| compound | case | method | remark | segregation energy from its most stable site in bulk Ir (negative if bound) (most stable site) [eV] |
|---|---|---|---|---|
| Ru at the Σ7(321)[1̄11] symmetric tilt GB in fcc Ir | areal solute density 1.21 atoms/nm² | r²SCAN | this method missed its lab check; the solute's site lies off the boundary plane | -0.03 |